Calculations on tetragonal RaCuCmO2(BO3) [P4bm] with r²SCAN+U yield an energy above hull (E_hull) of 0.0 meV/atom, a mass density of 8.87 g/cm3, a total moment μ_tot of 0.00 μB per formula unit and a ΔHf (incl. SOC) of -2.684 eV per atom.
With r²SCAN, we obtain for Sc2Ru12P7 [P-6] a density of electronic states at εF of 0.48 per eV per atom.
Calculations on orthorhombic KCuRhF6 [Imma] with r²SCAN yield an effective electron mass in the a direction of 13 mₑ, an effective electron mass in the c direction of 13 mₑ and an electron effective mass along b of 25 mₑ.
With r²SCAN, we obtain for monoclinic EuSc3(BO3)4 [C2/c] a heat of formation of -3.20 eV per atom.
With r²SCAN, we obtain for orthorhombic Sc2IrPtAl4 [Amm2] a density of electronic states at εF of 0.52 per eV per atom.
Calculations on KFePd3O8 [Cm] with HSE06 yield a computed min. direct gap of 2.01 eV.
Calculations on monoclinic BaFe2IrO6(O2) [C2/m] with r²SCAN+U (remark: elastically unstable) yield a mass density of 6.06 g/cm3.
Calculations on monoclinic C2H6N2O2 [P21/c] with r²SCAN+rVV10 yield an energy above hull (E_hull) of 257 meV/atom, a cohesive energy of the solid of 4.14 eV per atom and a mass density of 1.51 g/cm3.